With r²SCAN with HSE06 band edges, we obtain for N on Al's site in AlN [F-43m] (in the growth that favours it most) an E_form (EF at midgap) of 9.09 eV.

Calculations on the F_Br defect in CsNb4Br11 [Pmma] (Wyckoff position 2f (0.25, 0.5, 0.58), growth conditions most favorable for the defect) with r²SCAN+rVV10 with HSE06 band edges yield an E_form (EF at midgap) of 0.67 eV.

With r²SCAN+rVV10 with HSE06 band edges, we obtain for the Ni_Mg defect in BaCaMgSbP [Cmc2_1] (in the growth limit that most favours this defect) an E_form (EF at midgap) of 1.52 eV.

With r²SCAN with HSE06 band edges, we obtain for the V_As defect in zinc blende gallium arsenide (in the growth limit that most favours this defect) an E_form (EF at midgap) of 2.77 eV.

Calculations on C on As's site in ZnAs2 [P43212] (site 8b at 0.0 0.98 0.87, in the growth that favours it most) with r²SCAN with HSE06 band edges yield an E_form (EF at midgap) of 2.49 eV.

Calculations on the Fe_In defect in BiInSe3 [R3m] (in the growth limit that most favours this defect) with r²SCAN+rVV10 with HSE06 band edges yield an E_form (EF at midgap) of 0.67 eV.

Calculations on the Te_Cd defect in ordered CdTe0.75S0.25 [Pmm2] (Wyck. 1a, frac. coords. 0 0 0, most defect-favoring growth limit) with r²SCAN+rVV10 with HSE06 band edges yield an E_form (EF at midgap) of 1.63 eV.

With r²SCAN with HSE06 band edges, we obtain for the Tl_Pb defect in ordered PbZr0.25Ti0.75O3 [I4mm] (in the growth limit that most favours this defect) (remark: further charges may be stable) an E_form (EF at midgap) of 0.10 eV.

Calculations on the V_Ru defect in orthorhombic ruthenium sesquisilicide (growth environment most conducive to this defect, lattice site 4c (0, 0.04, 0.25)) with r²SCAN with HSE06 band edges (remark: further charges may be stable) yield an E_form (EF at midgap) of 2.19 eV.

Calculations on the V_Sn defect in 1T-SnSeS (in the growth limit that most favours this defect) with r²SCAN+rVV10 with HSE06 band edges yield an E_form (EF at midgap) of 1.59 eV.

Calculations on the Mg_Li defect in LiAlSi2O6 [C2/c] (in the growth limit that most favours this defect) with r²SCAN with HSE06 band edges yield an E_form (EF at midgap) of -0.37 eV.

Calculations on the V_F defect in SrCuSF [P4/nmm] (in the growth limit that most favours this defect) with r²SCAN with HSE06 band edges yield an E_form (EF at midgap) of 1.92 eV.

Calculations on the V_Zn defect in CuZnGaSe3 [Cm] (in the growth limit that most favours this defect) with r²SCAN with HSE06 band edges (remark: further charges may be stable) yield an E_form (EF at midgap) of 0.32 eV.

Calculations on the Ni_In defect in indium titanate [Pnma] (growth environment most conducive to this defect, lattice site 4c (0.17, 0.25, 0.74)) with r²SCAN with HSE06 band edges yield an E_form (EF at midgap) of 1.23 eV.

With r²SCAN with HSE06 band edges, we obtain for the Mg_Ga defect in GaAl2N3 [Cc] (in the growth limit that most favours this defect) (remark: further charges may be stable) an E_form (EF at midgap) of 0.84 eV.

With r²SCAN with HSE06 band edges, we obtain for the V_S defect in strontium disulfide [I4/mcm] (in the growth limit that most favours this defect) an E_form (EF at midgap) of 1.26 eV.

With r²SCAN with HSE06 band edges, we obtain for the H_i defect in double perovskite Sr2ScSbO6 [P2_1/c] (in the growth limit that most favours this defect) an E_form (EF at midgap) of 1.32 eV.

Calculations on the S_Cl defect in rubidium cadmium chloride [Pnma] (growth environment most conducive to this defect, lattice site 4c (0.47, 0.25, 0.1)) with r²SCAN+rVV10 with HSE06 band edges yield an E_form (EF at midgap) of 0.83 eV.

With r²SCAN with HSE06 band edges, we obtain for interstitial N in CdGeN2 [Pna21] (in equilibrium with the phases into which the crystal would decompose) (remark: further charges may be stable) an E_form (EF at midgap) of 3.40 eV.

With r²SCAN with HSE06 band edges, we obtain for the F_O defect in NaPrO2 [I4_1/amd] (in the growth limit that most favours this defect) (remark: further charges may be stable) an E_form (EF at midgap) of -0.44 eV.

Calculations on Se vacancy in spinel MgSc2Se4 [Fd-3m] (in the growth that favours it most) with r²SCAN with HSE06 band edges (remark: further charges may be stable) yield an E_form (EF at midgap) of 0.62 eV.

With r²SCAN with HSE06 band edges, we obtain for the V_Si defect in orthorhombic barium disilicide (growth environment most conducive to this defect, lattice site 4c (0.41, 0.25, 0.59)) an E_form (EF at midgap) of 0.95 eV.

With r²SCAN with HSE06 band edges, we obtain for the Si_Be defect in BeSiP2 [I-42d] (in the growth limit that most favours this defect) (remark: further charges may be stable) an E_form (EF at midgap) of 0.44 eV.

Calculations on N on O's site in alpha-Mg2V2O7 [P21/c] (site 4e at 0.17 0.13 0.96, in the growth that favours it most) with r²SCAN with HSE06 band edges (remark: further charges may be stable) yield an E_form (EF at midgap) of 3.75 eV.